Computed values

We ran LAK on r²SCAN geometries on an O atom (bonded to 3 In and 1 Zn; to 2 In and 1 Zn without the defect; 3.07 Å from the defect) at an O vacancy (charge 0; the missing O was bonded to 3 In; nearest metals In at 1.9 Å, In at 2.0 Å, In at 2.5 Å, Zn at 3.0 Å and Zn at 3.1 Å) in indium zinc oxide (amorphous, 2 In per 1 Zn) (remark: such values missed their lab check; a learned potential made the glass) and found that its electric quadrupole coupling constant C_Q of the O-17 nucleus is 2.93 MHz. We ran LAK on r²SCAN geometries on an O atom (bonded to 1 In and 2 Ga; 3.15 Å from the defect) at an O vacancy with one H 3.4 Å away (charge -1; as H on metal; the missing O was bonded to 3 In and 1 Zn; the metals nearest to the vacant site are Ga at 1.6 Å, In at 1.7 Å, In at 2.4 Å, Zn at 3.0 Å and In at 3.6 Å) in non-crystalline In–Ga–Zn oxide with [In]:[Ga]:[Zn] = 2:1:1 (remark: such values missed their lab check; a learned potential made the glass; metals trap two of the electrons, and in HSE06 such forms are almost never as stable as charge +1; the sign means little, as η is near 1) and found that its electric quadrupole coupling constant C_Q of the O-17 nucleus is -4.49 MHz. When an O atom (bonded to 3 Ga; 3.03 Å from the defect) at an O vacancy (charge 0; the missing O was bonded to 2 Ga and 1 Zn; nearest metals Zn at 1.5 Å, Ga at 1.9 Å, Ga at 2.4 Å, Zn at 3.2 Å and Zn at 3.4 Å) in gallium zinc oxide (amorphous, 1 Ga per 2 Zn) is calculated with HSE06 on r²SCAN geometries (remark: such values missed their lab check; a learned potential made the glass), the electric quadrupole coupling constant C_Q of the O-17 nucleus is 5.24 MHz. When an O atom (bonded to 4 Ga at 1.89 to 2.30 Å) in amorphous Ga₂O₃ (a-Ga₂O₃) (non-defective cell, melt-quench realization 7) is calculated with r2SCAN meta-GGA (remark: such values missed their lab check; a learned potential made the glass), the electric quadrupole coupling constant C_Q of the O-17 nucleus is 2.86 MHz and the asymmetry parameter η of the electric field gradient tensor is 0.70. We ran HSE06 on r²SCAN geometries on an O atom (neighbours Ga at 1.83 Å (which has 4 O), Ga at 1.88 Å (4 O), Ga at 1.90 Å (4 O); 3.55 Å from the defect) at an O vacancy with one H 3.9 Å away (charge +1; as H on metal; the missing O was bonded to 3 Ga; the metals nearest to the vacant site are Ga at 1.8 Å, Ga at 2.1 Å, Ga at 2.4 Å, Ga at 2.9 Å and Ga at 3.2 Å) in amorphous Ga-Zn oxide (Ga:Zn = 5:1) (remark: such values missed their lab check; a learned potential made the glass) and found that its electric quadrupole coupling constant C_Q of the O-17 nucleus is 5.71 MHz and its asymmetry parameter η of the electric field gradient tensor is 0.03. When an O atom (bonded to 2 In and 2 Zn at 1.99 to 2.21 Å) in indium zinc oxide (amorphous, 1 In per 2 Zn) (non-defective cell, melt-quench realization 5) is calculated with HSE06 on r²SCAN geometries (remark: such values missed their lab check; a learned potential made the glass), the electric quadrupole coupling constant C_Q of the O-17 nucleus is 2.94 MHz. We ran LAK on r²SCAN geometries on an O atom (bonded to 2 Ga and 1 Zn; 2.78 Å from the defect) at an O vacancy holding two H (charge +2; as one H on metal and a hydroxyl; the missing O was bonded to 1 Ga and 3 Zn; nearest metals Zn at 1.8 Å, Zn at 1.9 Å, Ga at 2.2 Å, Zn at 2.9 Å and Ga at 3.3 Å) in non-crystalline In–Ga–Zn oxide with [In]:[Ga]:[Zn] = 1:3:2 (remark: such values missed their lab check; a learned potential made the glass) and found that its electric quadrupole coupling constant C_Q of the O-17 nucleus is 5.76 MHz. We ran r2SCAN meta-GGA on an O atom (bonded to 3 In and 1 Zn; 3.87 Å from the defect) at interstitial H (charge +1; as a hydroxyl; nearest metals In at 2.6 Å, In at 2.6 Å, In at 2.6 Å, Ga at 2.7 Å and In at 2.8 Å) in non-crystalline In–Ga–Zn oxide with [In]:[Ga]:[Zn] = 3:1:1 (remark: such values missed their lab check; a learned potential made the glass; includes a lasting rearrangement of the glass) and found that its electric quadrupole coupling constant C_Q of the O-17 nucleus is 2.96 MHz and its asymmetry parameter η of the electric field gradient tensor is 0.36. We ran r2SCAN meta-GGA on an O atom (bonded to 3 Ga; 2.57 Å from the defect) at interstitial H (charge -1; as H on metal; nearest metals Ga at 1.5 Å, Ga at 2.5 Å, Ga at 2.8 Å, Ga at 3.0 Å and Ga at 3.1 Å) in amorphous Ga-Zn oxide (Ga:Zn = 2:1) (remark: such values missed their lab check; a learned potential made the glass; usually not the lowest form at this charge) and found that its electric quadrupole coupling constant C_Q of the O-17 nucleus is 5.59 MHz and its asymmetry parameter η of the electric field gradient tensor is 0.59. When an O atom (bonded to 4 Zn at 1.96 to 2.13 Å) in non-crystalline In–Ga–Zn oxide with [In]:[Ga]:[Zn] = 1:1:4 (non-defective cell, melt-quench realization 5) is calculated with HSE06 on r²SCAN geometries (remark: such values missed their lab check; a learned potential made the glass), the electric quadrupole coupling constant C_Q of the O-17 nucleus is 3.45 MHz. We ran LAK on r²SCAN geometries on an O atom (bonded to 4 In; 3.06 Å from the defect) at interstitial H (charge -1; as a hydroxyl; nearest metals In at 2.6 Å, In at 2.6 Å, In at 2.8 Å, In at 2.9 Å and In at 3.3 Å) in indium gallium oxide (amorphous, 2 In per 1 Ga) (remark: such values missed their lab check; a learned potential made the glass; metals trap two of the electrons, and in HSE06 such forms are almost never as stable as charge +1; the sign means little, as η is near 1) and found that its electric quadrupole coupling constant C_Q of the O-17 nucleus is 2.53 MHz. When an O atom (bonded to 2 Ga; to 1 In and 2 Ga without the defect; 3.68 Å from the defect) at an O vacancy holding two H (charge +2; as one H on metal and a hydroxyl; the missing O was bonded to 2 In and 1 Ga; nearest metals Ga at 1.9 Å, In at 2.7 Å, Ga at 3.0 Å, Ga at 3.2 Å and In at 3.4 Å) in indium gallium oxide (amorphous, 1 In per 2 Ga) is calculated with LAK on r²SCAN geometries (remark: such values missed their lab check; a learned potential made the glass), the electric quadrupole coupling constant C_Q of the O-17 nucleus is 3.67 MHz.